Crystal, Symmetry, Functional, Wannier-Mott exciton binding energy [eV], Exciton Bohr radius (Wannier-Mott model) [Å]
rhombohedral ZnGaPS, "R3m, no. 160", the Wannier-Mott model (on r²SCAN's masses and permittivity), 0.028, 35.4
orthorhombic SrZrSe3, "Pnma, no. 62", the Wannier-Mott model (on r²SCAN's masses and permittivity), 0.066, 11.8